Computed values

Crystal & Space group & Functional & Refractive index at 589 nm (along b) & Refractive index at 589 nm (at 36° from a) & Refractive index at 589 nm (at 26° from c) \\
\hline
HgAsS$_{2}$Br & P2$_{1}$/m & r2SCAN+rVV10 shifted to the HSE06 gap & 2.60 & 2.42 & 3.10 \\